Simulation summary

Within DFT-r2SCAN, the orthorhombic GaNi₂O₄ (120) surface [Pmma, no. 51] (remark: may be polar) is found to have a specific surface energy of 1.45 J/m^2.
the tetragonal Tl₆CaBa (111) surface [P4/mmm, no. 123] was studied in DFT-r2SCAN, where its specific surface energy equals 0.44 J/m^2.